Computed values

At the GGA-PBEsol level, GdPt5Al2 (space group I4/mmm, no. 139) shows a transverse speed of sound in a polycrystal of 2.146 km/s and an elastic Debye temperature of 286.6 K. According to DFT-LDA, SnPbGe2Te6 (space group P312, no. 149) (under biaxial strain of +0.5% in the (0001) plane) has a calculated band gap of 0.00 eV. At the MS2 level, Ga2BP3 (space group P3m1, no. 156) (under biaxial strain of -0.75% in the (0001) plane) shows an energy relative to the unstrained cell of 1.437 meV/atom and a mean in-plane stress, positive in tension of -1.693 GPa. At the r²SCAN+rVV10 level, ZrNi6Si4 (space group P-6m2) shows a volume of 11.9 Å³ per atom. At the GGA-PBEsol level, MnFe2Co3Si6 (space group C2/m, no. 12) shows a calculated band gap of 0.00 eV. At the MS-PBEl level, Ti2CoH2 (space group I4/mmm, no. 139) shows a formation energy of -0.44 eV per atom. At the r²SCAN level, ordered Sc0.5Al0.5N (space group P2/m, no. 10) shows a volume of 9.9 Å³ per atom. At the GGA-PBEsol level, SrPb3S4 (space group R-3m, no. 166) (-1% uniaxial deformation along [1-100]) shows a calculated band gap of 0.77 eV.